DFT results

1. rock-salt MgS in Fm-3m: PET-OMAD-S (machine-learned potential) heat of formation -1.50 eV/atom [measured: formation enthalpy = -84.39 kcal/mol (298 K)]
2. Zn5S2SeTe2 in Cm: DFT-PBEsol heat of formation -0.58 eV/atom